First-principles data

defect-free freestanding graphene with one F atom on it was studied in rev-vdW-DF2 on r²SCAN+rVV10 geometries (remark: r2SCAN+rVV10 missed the one such barrier measured; bonds of the sheet break open; partly strain, at r2SCAN+rVV10's lattice constant), where its energy of the penetration transition state with respect to the isolated atom equals 7.20 eV and its through-sheet TS energy relative to ½ F2 equals 8.38 eV.

one Br atom on suspended graphene containing a double vacancy with its 4 rim C atoms replaced by N was studied in rev-vdW-DF2 on r²SCAN+rVV10 geometries (remark: r2SCAN+rVV10 missed the one such barrier measured; partly strain, at r2SCAN+rVV10's lattice constant), where its energy of the penetration transition state with respect to the isolated atom equals 2.23 eV, its through-sheet TS energy relative to ½ Br2 equals 3.46 eV and its energy relative to an adatom on the pristine sheet, at the transition state for passing through equals 3.09 eV.

one H atom on free-standing graphene with a divacancy was studied in HSE06-D3(BJ) on r²SCAN+rVV10 geometries (remark: r2SCAN+rVV10 missed the one such barrier measured; partly strain, at r2SCAN+rVV10's lattice constant), where its energy of the penetration transition state with respect to the isolated atom equals -2.18 eV, its through-sheet TS energy relative to ½ H2 equals 0.08 eV and its energy relative to an adatom on the pristine sheet, at the transition state for passing through equals -1.41 eV.